{"formula": "amorphous InGaZnO4 quenched at 3 K/ps", "case": "O atom (bonded to 1 In, 1 Ga and 1 Zn; 3.40 Å from the defect) at interstitial H (charge -1; as H on metal; nearest metals Zn at 1.7 Å, Ga at 1.8 Å, Ga at 3.0 Å, Zn at 3.3 Å and Ga at 3.3 Å)", "xc": "LAK on r2SCAN geometries", "remark": "such values missed their lab check; a learned potential made the glass; usually not the lowest form at this charge; includes a lasting rearrangement of the glass", "quadrupole coupling C_Q of ¹⁷O [MHz]": 5.23}
{"formula": "Ga2O3 in the amorphous state", "case": "O atom (bonded to 3 Ga; 2.79 Å from the defect) at interstitial H (charge +1; as a hydroxyl; nearest metals Ga at 2.4 Å, Ga at 2.5 Å, Ga at 3.0 Å, Ga at 3.3 Å and Ga at 3.4 Å)", "xc": "r²SCAN", "remark": "such values missed their lab check; a learned potential made the glass", "quadrupole coupling C_Q of ¹⁷O [MHz]": 4.02, "field-gradient asymmetry η": 0.12}
{"formula": "the gas-phase reaction AsH2(SiH3) → AsH2 + SiH3", "xc": "a collision-limit estimate on CCSD(T)//PBE0-D3(BJ)", "remark": "not checked against measurements", "log10 of an upper bound on the high-pressure rate constant in s⁻¹ (200 °C)": -12.2, "log10 of an upper bound on the high-pressure rate constant in s⁻¹ (300 °C)": -7.0, "log10 of an upper bound on the high-pressure rate constant in s⁻¹ (400 °C)": -3.4}
{"formula": "W (110), bare", "case": "reaction Hf(NMe2)4 → C8H23HfN4* + H* (by C-H scission; Hf(NMe2)4 = tetrakis(dimethylamido)hafnium) at a full inhibitor layer of HCOOH (bound by HCOOH → CHO2* + ½ H2; 7.4 per nm²), 1.48 nm² supercell, gas pressure 10 Pa", "xc": "transition-state theory on rev-vdW-DF2//r2SCAN+rVV10", "remark": "not checked against measurements; assumes that the H is carried off; the inhibitors move aside, over an unknown barrier; with estimated vibrations", "log10 of the net rate per site in s⁻¹, ignoring competing reactions (150 °C)": -8.9, "log10 of the net rate per site in s⁻¹, ignoring competing reactions (250 °C)": -8.5, "log10 of the net rate per site in s⁻¹, ignoring competing reactions (350 °C)": -8.2}
{"formula": "cubic rhodium aluminide", "sg": "Pm-3m", "case": "free-standing 0.84 nm thick (110) film, 4-layer slab", "xc": "PBEsol + non-self-consistent spin-orbit coupling on rescaled r2SCAN geometries", "density of states at the Fermi level [states/(eV atom)]": 0.421}
{"formula": "B-ditantalum pentoxide", "case": "Sb atom occupying a Ta lattice site", "xc": "DD-RSH-CAM", "distance from the Sb atom to its nearest neighbour, O (charge -2) [Å]": 1.94, "displacement of the Sb atom from the lattice site (charge -2) [Å]": 0.18}
{"formula": "dissociation of adsorbed cyclo[CH2CH2CH2CH2CH2] into cyclo[CH2CH2CH2CH2CH]* and H* on Rh(111)", "xc": "optB88-vdW//rev-vdW-DF2", "remark": "not checked against measurements", "reaction energy (each species adsorbed separately) [eV]": 0.08}
{"formula": "amorphous Al2O3 with 7.2 OH per 100 Å² of surface", "case": "reaction PH3 → PH2* + H*, 1.11 nm² supercell, gas pressure 10 Pa", "xc": "transition-state theory on ωB97M-V//r2SCAN+rVV10", "remark": "r2SCAN+rVV10 missed its lab check on sticking probabilities; includes a surface proton's move; one patch of a glass that a learned potential made; the product can fall back, so it assumes a further step that takes 1 s; the slab has a lower form; with estimated vibrations", "log10 of the net rate per site in s⁻¹, ignoring competing reactions (150 °C)": -27.2, "log10 of the net rate per site in s⁻¹, ignoring competing reactions (250 °C)": -24.1, "log10 of the net rate per site in s⁻¹, ignoring competing reactions (350 °C)": -21.9, "log10 of the net rate per site in s⁻¹, ignoring competing reactions (450 °C)": -20.3}
{"formula": "a regular O atom near the interface of amorphous Al2O3 on ZnO(11-20)", "case": "5.3 Å into the amorphous Al2O3 from interface 1, total charge +1, reaction: O-H → H on another O, sought towards the channel's middle", "xc": "r²SCAN", "remark": "one path at one site in one model; may include a change elsewhere in the stack; not checked against measurements", "forward barrier [eV]": 1.11, "reverse barrier [eV]": 1.01, "reaction energy (final less initial state) [eV]": 0.10}
{"formula": "substitutional nitrogen impurity (N_O) in amorphous In-Ga-Zn-O of composition In:Ga:Zn = 3:1:2", "case": "at an O site with original In–O bond lengths of 2.10, 2.18, 2.21 and 2.27 Å", "xc": "DD-PBE0", "remark": "a learned potential made the glass; not checked against measurements, and a related check on crystals missed; a single hole may be bound too weakly; one site in one model", "transition level below conduction band (0/-1) [eV]": 1.16, "transition level above valence band (0/-1) [eV]": 1.86}
{"formula": "RhSi", "sg": "P213", "case": "interstitial Si", "xc": "r2SCAN + defect scattering theory", "remark": "not checked against measurements; only the initial slope, as a whole at.% may add far less; may not be converged with the cell's size; a host atom left its site as it relaxed", "residual resistivity in the dilute limit [μΩ cm per at.%]": 668}
{"formula": "amorphous In-Ga-Zn oxide (In:Ga:Zn = 1:3:2)", "case": "Zn atom (bonded to 4 O; to 5 O without the defect; 2.31 Å from the defect) at an O vacancy holding one H (charge +1; as H on metal; the missing O was bonded to 1 In, 1 Ga and 2 Zn; nearest metals Ga at 1.7 Å, Zn at 2.1 Å, Zn at 2.3 Å, In at 2.8 Å and Ga at 3.5 Å)", "xc": "HSE06 on r2SCAN geometries", "remark": "such values missed their lab check; a learned potential made the glass", "quadrupole coupling C_Q of ⁶⁷Zn [MHz]": 27.2}
{"formula": "dissociation of adsorbed SiH2SiH2 into 2 adsorbed SiH2 on Mo(111)", "xc": "harmonic transition-state theory on r2SCAN+rVV10//rev-vdW-DF2", "remark": "the same calculation in rev-vdW-DF2 missed its lab check on barriers; the barrier may be too low, as DFT didn't follow the whole path; the saddle is mainly another motion than the bond's breaking", "log10 of the forward rate constant in s⁻¹ (200 °C)": 5.9, "log10 of the forward rate constant in s⁻¹ (300 °C)": 7.2, "log10 of the forward rate constant in s⁻¹ (400 °C)": 8.1, "log10 of the backward rate constant in s⁻¹ (300 °C, per site at unit coverages)": -7.2}
{"formula": "gas-phase ion-pair formation e⁻ + Me-amd → CH3NCCH3⁻ + NMe⁺ (rearranged) + e⁻", "case": "parent molecule: the neutral radical of the N,N'-dimethylacetamidinato ligand", "xc": "ωB97M-V//ωB97X-D3(BJ)", "remark": "not checked against measurements", "thermochemical threshold energy at 0 K [eV]": 10.40}
{"formula": "the gas-phase dissociation Rh(EtCp)(C2H4)⁺ → Rh(EtCp) + C2H4⁺", "xc": "ωB97M-V//ωB97X-D3(BJ)", "remark": "not checked against measurements", "dissociation energy at 0 K [eV]": 5.57}
{"formula": "noncentrosymmetric orthorhombic Pca2₁ polymorph of ZrO2", "case": "(011)-oriented film, ε = 0% (biaxial), monodomain, x1 along the long cell axis, x3 along P referenced to fluorite", "xc": "DFT-LDA", "remark": "not checked against measurements", "piezoelectric constant e33 [C/m²]": -1.78, "piezoelectric constant e31 [C/m²]": -1.21, "piezoelectric constant e32 [C/m²]": -1.72, "piezoelectric constant e15 [C/m²]": -0.19, "piezoelectric constant e24 [C/m²]": 0.77}
{"formula": "gaseous B(SMe)3", "case": "name: tris(methanethiolato)borane", "xc": "CCSD(T)//ωB97X-D3(BJ)", "remark": "not checked against measurements; the ion is at best metastable", "adiabatic electron affinity [eV]": -0.28, "anion vertical detachment energy [eV]": 0.83}
{"formula": "elementary step Al(CH3)3* + TiF4* → Al(CH3)3F* + TiF3* on the Al-terminated (110) surface of γ-TiAl", "xc": "r2SCAN+rVV10//rev-vdW-DF2", "remark": "this method puts whole depositions too far uphill; the energy of spin polarization is rev-vdW-DF2's; the slab's lower magnetic state isn't used", "reaction energy (each species adsorbed separately) [eV]": 0.98}
{"formula": "one K atom on a substrate-free 1T-ZrS2 single layer with an isolated S vacancy in the upper atomic plane of S", "case": "where the adatom comes to rest from above, 2D periodic sheet model with 47 atoms", "xc": "HSE06+rVV10 on r2SCAN+rVV10 geometries", "remark": "the spin state depends on the k-mesh", "highest filled level relative to the vacuum (on the atom's side) [eV]": -4.34, "lowest empty level relative to the vacuum (on the atom's side) [eV]": -4.06}
{"formula": "breaking of the Ga-N bond in a cluster model of GaN, GaCl2(H2O)-NH2, on reaction with OH⁻ in the aqueous phase", "case": "reactants plus 3 explicit H2O, etchant conc. 1 M, hydrolysis route", "xc": "r2SCAN-D4/SMD//B3LYP-D4", "remark": "this method missed its lab check; the change with temperature is unreliable; the metal has fewer neighbors than in many solids, so may react far more easily than its film; the metal may hold too few waters; ωB97M-V's barriers on metals are below measured ones", "log10 of the Eyring rate per bond in s⁻¹ (80 °C, 1 mol/L of etchant)": 8.9}
{"formula": "orthorhombic La3Tl5", "sg": "Cmcm", "case": "geometry optimized at the r²SCAN level, axis convention b < a < c", "xc": "LAK + Boltzmann transport with a constant relaxation time", "remark": "the same calculation in r2SCAN missed its lab check on Hall coefficients for a constant mean free path", "ordinary weak-field Hall coefficient at 295 K (negative if electron-like) (field along a) [×10⁻¹⁰ m³/C]": -3.37, "ordinary weak-field Hall coefficient at 295 K (negative if electron-like) (field along b) [×10⁻¹⁰ m³/C]": -5.35, "ordinary weak-field Hall coefficient at 295 K (negative if electron-like) (field along c) [×10⁻¹⁰ m³/C]": -8.80, "ordinary weak-field Hall coefficient at 295 K (negative if electron-like) (averaged over directions) [×10⁻¹⁰ m³/C]": -5.84}
{"formula": "wz-AlN:Mg,Zr with 8.33% Mg and 8.33% Zr as percentages of all cation sites", "case": "(0001) film, in-plane biaxial strain -3%, a single quasi-random Al40Mg4Zr4N48 configuration", "xc": "GGA-PBEsol", "remark": "not checked against measurements", "longitudinal sound speed along c at open circuit [km/s]": 10.18}
{"formula": "cubic yttrium sesquioxide", "case": "As atom occupying an O lattice site", "xc": "r2SCAN with HSE06 band edges", "remark": "the host's gap may be too narrow; this method missed its lab check", "transition level above valence band (+1/-1) [eV]": 3.41, "transition level below conduction band (+1/-1) [eV]": 2.25}
{"formula": "CH3 adsorbed on Ru/Si-terminated CsCl-type RuSi(110)", "xc": "optB88-vdW//rev-vdW-DF2", "remark": "the same calculation in rev-vdW-DF2 missed its lab check", "adsorption energy (negative if bound) [eV]": -1.80, "formation energy (against CH4(g) and H2(g)) [eV]": 0.61}